Compound & Symmetry & Method & Frequency of the strongest IR mode [cm-1] & Intensity of the strongest infrared line [km/mol] & Summed IR intensity ΣI_IR [km/mol] & max. polar LO freq. [cm-1] \\
\hline
SrGeS3 & C2/m & r²SCAN+rVV10 and r²SCAN & 443 & 450 & 1591 & 483 \\
Y$_2$O$_2$(CN$_2$) & #164 & r2SCAN & 2135 & 3475 & 7629 & 2229 \\
AgCuGa$_2$Te$_2$Se$_2$ & #5 & r²SCAN+rVV10 and r²SCAN & 219 & 226 & 1159 & 243 \\
C5H4O4 & Cmcm & r²SCAN+rVV10 and r²SCAN & 1811 & 1333 & 2736 & 3243 \\
Sr2YAlS5 & Cmc21 & r2SCAN & 210 & 469 & 3810 & 519 \\
CsPdCl$_3$ & #72 & r²SCAN+rVV10 and r²SCAN & 329 & 101 & 306 & 349 \\
RbAuO & #139 & r2SCAN & 529 & 402 & 566 & 565 \\
SiO2 & C2221 & r2SCAN & 1083 & 612 & 2495 & 1284 \\